First-principles data

## Hf2Zr16Zn3N3 [P-1, No. 2], distant dopant pair
HSE06 results
remark: doubtful: it includes the strain energy of another functional's geometry
interaction energy of the pair (negative for attraction): 0.009 eV

## CdIn7P4As3Sb [P1, No. 1], middle dopant–dopant configuration
GGA-PBEsol results
remark: doubtful: the cells may differ in a second way, such as a distortion that only some of them made, so their differences needn't come from the stated change
interaction energy of the pair (negative for attraction): 0.068 eV

## Ti9MnGe7 [P1, No. 1], middle dopant–dopant configuration
PET-OMat-S (machine-learned potential) results
interaction energy of the pair (negative for attraction): 0.144 eV

## Mg3Cd3Hg9P2Te13 [Cm, No. 8], two solute atoms near each other
GGA-PBEsol results
remark: doubtful
interaction energy of the pair (negative for attraction): -0.167 eV

## In2Al6SnSb7 [C2], close pair
r²SCAN results
interaction energy of the pair (negative for attraction): -0.032 eV

## Zr2Sc16As6P9S3 [P-1], middle pair
vdW-DF-cx results
remark: doubtful: it includes the strain energy of another functional's geometry
interaction energy of the pair (negative for attraction): -0.003 eV

## Pd9PtAl4 [P1, No. 1], middle dopant–dopant configuration
r2SCAN+D3(BJ) results
remark: doubtful: it includes the strain energy of another functional's geometry
interaction energy of the pair (negative for attraction): -0.012 eV

## ZrIn7S8 [P1, No. 1], middle dopant–dopant configuration
r2SCAN-L results
remark: doubtful: it includes the strain energy of another functional's geometry
interaction energy of the pair (negative for attraction): -0.810 eV

## In7HgP4As4 [P1, No. 1], two solute atoms near each other
GFN1-xTB (tight binding) results
remark: doubtful: the cell, or its vacuum, may be too small for this result
interaction energy of the pair (negative for attraction): 0.286 eV

## Zn10S2TeSe7 [P1, No. 1], two solute atoms near each other
HSE06 results
remark: doubtful: the cell, or its vacuum, may be too small for this result
interaction energy of the pair (negative for attraction): -0.006 eV

## Si15Cl [Cm], far pair
r²SCAN results
remark: doubtful: it includes the strain energy of another functional's geometry
interaction energy of the pair (negative for attraction): -1.730 eV

## AlFe9Si6 [C2/m], far pair
MACE-MPA-0 (machine-learned potential) results
interaction energy of the pair (negative for attraction): -0.020 eV

## Be7FeCu8 [Fd-3m, No. 227], distant dopant pair
LDA results
remark: doubtful: it includes the strain energy of another functional's geometry
interaction energy of the pair (negative for attraction): 0.256 eV

## Ni5SbGe2S8 [I-4m2, No. 119], distant dopant pair
SevenNet-0 (machine-learned potential) results
remark: doubtful: it relaxed to a cell whose proportions differ from the given one's by over 8%
interaction energy of the pair (negative for attraction): -0.105 eV

## K6Pt3Ge2C16N18 [P1], far pair
N12 results
remark: doubtful: it includes the strain energy of another functional's geometry
interaction energy of the pair (negative for attraction): -0.720 eV

## WSi7GeC7 [Cm], far pair
HSE06 results
remark: doubtful: it includes the strain energy of another functional's geometry
interaction energy of the pair (negative for attraction): -1.036 eV